Relaxed structures from a DFT study of interstitial O near the interface of amorphous Al2O3 on bixbyite In2O3(001)

They can include metastable forms and reference structures, such as a clean host or a free molecule. Learned potentials proposed many of the starting structures, and made any amorphous part.

A periodic cell (Al88In96O277, charge -2), relaxed in HSE06:
461
Lattice="10.1571 10.1571 0 -10.1571 10.1571 0 0 0 26.5713" pbc="T T T"
O -0.61 3.194 0.001
O -0.586 13.38 -0.001
O -3.715 3.969 0.182
O 1.891 4.45 0.239
O -3.794 14.048 0.27
O 1.945 14.695 0.268
O -6.313 9.48 0.365
O 3.848 9.49 0.392
In -7.51 7.774 0.932
In 2.664 7.761 0.948
In 0.056 15.135 1.036
In 0.181 19.979 1.045
In -2.307 2.657 1.119
In 0.055 4.932 1.077
In 7.573 7.748 1.113
In -2.561 7.752 1.134
In 0.206 9.826 1.07
In -2.297 12.825 1.128
In 2.681 2.776 1.226
In -4.823 5.423 1.242
In 2.695 12.958 1.225
In 5.351 5.401 1.308
In -4.887 10.724 1.252
In 5.278 10.723 1.253
O -0.86 1.221 2.111
O -3.863 9.082 2.136
O 6.298 9.085 2.142
O -0.853 11.389 2.107
O 1.163 16.587 2.139
O 1.171 6.404 2.154
O 4.181 14.203 2.244
O -6.175 6.79 2.313
O -6.012 14.19 2.262
O 3.992 6.781 2.355
O -8.473 9.169 2.412
O 1.7 9.158 2.437
O -1.436 4.113 2.489
O -3.381 6.333 2.521
O -1.103 8.658 2.484
O -1.42 14.292 2.478
O -3.364 16.499 2.548
O -1.109 18.803 2.461
O -6.516 11.492 2.555
O 3.649 11.506 2.56
O 6.486 11.873 2.639
O 1.354 3.61 2.69
O -3.679 11.866 2.656
O 1.371 13.781 2.686
In 2.626 5.232 3.321
In -2.345 10.271 3.326
In 7.814 10.263 3.323
In 2.633 15.402 3.3
In 0.47 7.754 3.646
In 0.46 17.919 3.638
In -0.198 2.66 3.681
In -4.653 7.755 3.655
In 5.509 7.756 3.67
In -0.185 12.831 3.671
In -5.262 12.831 3.765
In 4.9 12.838 3.759
In -7.514 10.307 3.986
In 2.655 10.31 3.99
In -2.377 5.22 4.053
In -2.367 15.38 4.061
O 1.335 1.697 4.846
O -1.06 6.801 4.806
O -6.162 8.723 4.752
O 4.002 8.727 4.767
O 1.339 11.857 4.837
O -3.728 13.838 4.827
O 6.43 13.833 4.829
O -1.056 16.967 4.813
O 3.645 4.135 4.927
O 1.719 6.355 4.888
O -3.38 9.183 4.857
O 6.782 9.185 4.862
O -1.419 11.43 4.867
O 8.732 11.421 4.873
O 3.647 14.299 4.912
O 1.721 16.517 4.872
O -3.847 6.436 5.231
O 6.314 6.436 5.248
O -8.917 9.108 5.208
O 1.246 9.108 5.217
O -0.963 4.031 5.263
O -6.073 11.487 5.283
O 4.092 11.492 5.284
O -0.959 14.191 5.258
In 0.146 0.496 6.225
In -2.387 2.694 6.228
In 2.678 2.703 6.232
In 0.15 5.583 6.223
In -7.492 7.777 6.207
In -2.411 7.778 6.205
In 2.665 7.778 6.216
In 7.746 7.778 6.215
In -4.936 9.965 6.202
In 5.223 9.967 6.208
In 0.149 10.656 6.218
In -2.388 12.853 6.222
In 2.68 12.864 6.222
In -4.946 15.056 6.242
In 5.212 15.055 6.235
In 0.154 15.747 6.218
O 1.264 4.051 7.213
O -6.065 6.442 7.193
O 4.091 6.441 7.206
O -0.984 9.124 7.168
O -3.822 11.519 7.178
O 6.337 11.518 7.184
O 1.267 14.212 7.2
O -0.981 19.279 7.18
O -6.521 9.204 7.54
O 3.64 9.205 7.545
O -1.043 1.728 7.642
O -3.362 4.128 7.557
O -1.428 6.368 7.554
O 1.331 6.815 7.646
O -3.754 8.755 7.619
O 6.405 8.756 7.628
O -8.446 11.441 7.591
O 1.713 11.445 7.582
O -1.043 11.89 7.635
O -3.362 14.282 7.559
O -1.427 16.522 7.558
O 1.331 16.977 7.641
O -6.135 13.825 7.682
O 4.024 13.826 7.673
In 2.68 5.25 8.439
In -2.407 10.329 8.395
In 7.75 10.327 8.405
In 2.682 15.408 8.429
In -5.298 7.798 8.746
In 0.498 2.707 8.769
In -0.207 7.795 8.755
In 4.859 7.799 8.755
In -4.582 12.869 8.777
In 0.498 12.869 8.757
In 5.574 12.869 8.775
In -0.209 17.947 8.761
In -2.383 5.251 9.091
In -7.476 10.329 9.108
In 2.679 10.329 9.104
In -2.391 15.411 9.093
O -3.74 6.833 9.83
O 6.413 6.832 9.84
O -1.036 3.675 9.867
O 1.332 8.767 9.874
O -1.43 9.223 9.918
O 8.725 9.218 9.932
O -3.36 11.455 9.933
O 6.793 11.452 9.937
O -6.136 11.897 9.931
O 4.021 11.893 9.925
O -1.039 13.833 9.866
O 1.33 18.923 9.883
O 1.712 4.138 9.984
O 3.632 6.397 9.97
O 1.709 14.297 9.967
O 3.635 16.555 9.955
O -3.78 4.075 10.297
O -0.956 6.444 10.325
O -6.066 9.163 10.309
O 4.093 9.163 10.311
O 1.257 11.536 10.343
O -3.786 14.235 10.304
O -0.966 16.601 10.326
O 1.261 1.372 10.357
In -2.37 2.72 11.28
In 2.69 2.699 11.348
In 0.149 4.897 11.309
In -4.9 5.618 11.276
In 5.252 5.622 11.292
In -7.467 7.833 11.303
In -2.429 7.809 11.268
In 2.689 7.838 11.308
In 7.723 7.802 11.284
In 0.129 10.016 11.295
In -4.955 10.7 11.323
In 5.195 10.7 11.33
In -2.366 12.885 11.281
In 2.688 12.855 11.337
In 0.145 15.054 11.296
In 0.125 20.16 11.303
O 4.14 14.21 12.147
O 6.292 9.149 12.229
O -3.858 9.156 12.224
O -6.018 14.215 12.172
O 1.24 16.603 12.347
O -0.979 1.374 12.365
O 1.24 6.444 12.382
O -0.976 11.548 12.371
O -1.392 4.128 12.623
O -3.343 6.38 12.593
O -1.062 8.793 12.607
O -8.466 9.203 12.647
O 1.707 9.224 12.618
O -3.73 11.985 12.623
O 6.425 11.974 12.63
O -1.401 14.303 12.636
O -3.356 16.54 12.611
O -1.055 18.932 12.631
O 1.364 3.665 12.743
O -6.11 6.887 12.673
O 4.033 6.885 12.696
O 1.358 13.834 12.717
O -6.519 11.47 12.831
O 3.627 11.481 12.832
In 2.74 5.288 13.414
In -2.473 10.302 13.434
In 7.676 10.286 13.434
In 2.748 15.436 13.371
In 0.391 7.806 13.789
In 0.395 17.912 13.802
In -0.148 2.723 13.906
In -4.611 7.736 13.936
In -5.223 12.895 13.853
In -0.154 12.928 13.91
In 4.925 12.884 13.869
In 5.505 7.763 13.962
In -2.264 5.314 14.139
In -2.273 15.495 14.161
In -7.568 10.218 14.273
In 2.561 10.258 14.296
O 3.793 4.195 14.807
O 3.81 14.384 14.785
O -1.208 6.977 14.85
O -3.134 8.942 14.871
O 6.993 8.956 14.886
O -1.238 17.164 14.885
O -3.434 3.573 15.039
O -5.953 9.056 14.975
O 4.175 9.079 15.005
O 1.08 1.406 15.054
O 1.081 11.684 15.078
O -3.416 13.748 15.09
O -4.014 6.126 15.248
O -1.474 11.308 15.191
O 8.694 11.274 15.179
O -4.326 11.414 15.187
O 5.812 11.388 15.207
O 2.207 16.464 15.221
O -0.815 4.135 15.315
O 6.115 6.152 15.262
O 2.247 6.295 15.323
O 1.028 9.081 15.297
O -0.781 14.366 15.33
O 1.142 19.069 15.407
Al 7.268 12.172 15.748
Al -2.889 12.18 15.797
Al -2.115 8.057 15.952
Al 7.996 8.089 15.984
Al 0.014 0.167 16.078
Al -5.342 10.303 16.073
Al 4.789 10.302 16.142
Al -0.024 10.378 16.065
O -6.793 11.31 16.226
O 3.35 11.339 16.243
Al -4.045 4.724 16.276
Al 3.083 4.864 16.309
Al -4.093 14.909 16.276
Al 3.121 15.112 16.269
O 1.584 3.852 16.409
O 1.649 14.079 16.434
Al 1.771 17.468 16.649
Al 1.944 2.086 16.712
Al 1.933 12.282 16.716
Al 0.099 14.947 16.727
Al -0.006 4.7 16.76
Al 1.738 7.104 16.831
O -0.988 9.06 16.912
O -0.969 19.207 16.91
O -5.49 14.222 17.104
O 4.672 14.274 17.101
O 0.12 6.435 17.21
O 0.213 16.673 17.183
O -2.616 4.828 17.392
O -3.037 7.564 17.36
O 7.072 7.654 17.413
O -2.673 15.058 17.407
O 0.673 1.07 17.507
O -4.493 9.927 17.543
O 0.641 11.257 17.508
O 7.274 12.263 17.484
O -2.82 12.248 17.561
O 2.998 16.351 17.595
O 2.88 5.998 17.725
O 5.563 9.937 17.676
O 1.495 8.447 17.987
O 1.536 18.677 17.974
O -0.361 14.107 18.314
Al -0.209 18.253 18.321
O 2.498 2.78 18.444
O -0.373 3.9 18.369
Al -2.59 6.249 18.44
Al -0.285 8.127 18.351
Al -2.125 13.657 18.43
Al -2.564 16.501 18.42
Al -4.234 8.337 18.537
O 2.473 12.953 18.458
Al -2.155 3.371 18.564
Al -5.941 13.364 18.575
Al 4.185 13.418 18.556
Al -3.605 10.997 18.725
Al 6.577 11.068 18.694
Al 5.912 8.357 18.763
O -5.962 8.126 18.94
O 4.17 7.977 19.001
Al -9.328 10.875 19.247
Al 0.781 10.861 19.239
O -4.021 6.633 19.349
Al -7.542 8.731 19.342
Al 3.61 16.528 19.335
Al 1.155 3.59 19.37
O 6.248 6.606 19.447
Al 2.624 8.705 19.363
O -5.114 11.965 19.378
O 5.074 12.078 19.379
Al 1.112 13.723 19.373
O -1.197 17.076 19.415
Al 3.396 6.2 19.474
O -1.274 6.95 19.45
O 7.074 9.572 19.543
O -3.284 9.424 19.577
O -0.385 9.53 19.589
O 4.245 14.792 19.646
O -0.266 19.652 19.584
O -3.266 4.132 19.715
O 4.361 4.551 19.665
O 2.48 10.436 19.662
O -3.177 14.073 19.748
O -7.646 10.435 19.755
O 7.84 12.038 19.838
O -2.413 11.61 20.057
O 0.39 2.176 20.156
O 0.3 12.327 20.153
O 2.18 17.422 20.218
O 1.967 4.847 20.301
O 2.078 7.305 20.257
O 1.865 14.912 20.386
Al -4.223 5.426 20.66
Al 8.444 9.61 20.686
Al -1.88 9.843 20.655
Al -4.2 15.499 20.654
Al -6.2 11.192 20.787
Al 3.925 11.167 20.805
Al -3.638 12.741 20.941
Al 6.429 12.862 20.865
O -5.795 6.396 21.182
O 4.212 6.177 21.267
Al -1.539 6.807 21.265
Al -1.497 16.859 21.251
Al -0.974 2.311 21.408
Al 3.693 4.277 21.448
Al 3.619 14.376 21.367
O -7.046 12.642 21.529
O 3.077 12.627 21.512
O 5.833 8.345 21.648
Al -0.869 12.416 21.571
Al 1.717 16.303 21.605
Al 1.766 6.231 21.685
O -4.602 11.389 21.74
O 5.547 11.47 21.679
O -2.845 5.767 21.774
O -2.227 8.396 21.796
O -6.42 9.531 21.797
O 3.579 9.619 21.754
O -4.682 14.098 21.819
O 5.402 14.185 21.781
O -2.797 15.805 21.763
O -1.807 18.46 21.836
O 9.134 10.755 21.915
O -0.044 6.152 21.988
O -0.947 10.687 22.02
O -0.026 16.199 21.981
O -2.441 3.005 22.069
O -2.374 13.082 22.145
Al -6.151 7.77 22.228
Al 4.28 7.801 22.225
O 0.106 3.41 22.397
O 0.169 13.525 22.523
O 2.475 4.669 22.75
Al 1.77 2.869 22.771
O 2.567 14.837 22.757
O 2.405 17.521 22.828
O 2.515 7.415 22.857
O -8.71 11.137 22.933
Al 1.848 13.02 22.85
O 1.48 11.172 23.043
Al -3.226 4.239 23.101
Al 6.786 8.282 23.113
Al -3.193 14.386 23.114
Al -7.255 10.197 23.201
Al 2.908 10.153 23.236
Al -0.071 0.105 23.335
Al -3.19 8.294 23.333
Al -0.171 4.957 23.355
Al 0.011 10.248 23.433
Al 5.729 11.341 23.421
Al -0.15 15.101 23.404
O -4.913 7.745 23.512
Al -4.433 11.347 23.488
O 5.079 7.697 23.863
O 6.893 10.045 23.911
O 0.143 8.584 23.969
O -3.261 10.018 23.985
O 0.137 18.781 23.95
O -1.7 4.69 24.145
O -6.067 11.109 24.121
O 4.114 11.082 24.129
O -4.016 5.392 24.198
O -3.975 12.86 24.212
O 6.144 12.894 24.151
O -1.691 14.88 24.162
O -4.037 15.482 24.244
O -2.176 7.397 24.433
O -2.265 17.627 24.367
O 0.842 5.917 24.548
Al 1.818 7.704 24.504
Al 1.75 17.872 24.514
O 1.546 3.171 24.555
O -7.627 9.345 24.643
O 1.643 13.345 24.627
O 0.882 16.055 24.555
O -0.723 1.062 24.739
O 2.483 9.369 24.712
O -0.683 11.209 24.813
Al -5.309 6.366 24.907
Al 4.805 6.342 24.964
Al 2.289 4.866 25.134
Al 2.346 15.05 25.147
Al -2.625 5.828 25.23
Al -2.648 16.073 25.168
O 4.068 4.567 25.322
Al 7.866 10.491 25.324
Al -0.748 17.997 25.331
Al -0.664 7.773 25.399
Al -2.244 10.49 25.389
O 4.131 14.762 25.368
O 3.144 16.979 25.437
Al 0.415 2.242 25.55
O 3.068 6.768 25.557
Al 0.462 12.416 25.581
Al -4.911 13.428 25.588
Al 5.27 13.411 25.582
Al -6.944 10.628 25.748
Al 3.239 10.635 25.762
O -4.115 6.733 26.302
O -1.555 9.129 26.315
O 8.593 9.173 26.305
O 0.864 18.256 26.317
O 6.046 6.675 26.361
O 0.855 8.115 26.391
O -5.968 12.144 26.441
O 4.208 12.166 26.448
O -1.359 6.334 26.545
O -8.601 11.326 26.505
O 6.92 11.303 26.518
O -1.367 16.544 26.488
O -3.209 11.276 26.564
O 1.586 11.355 26.552
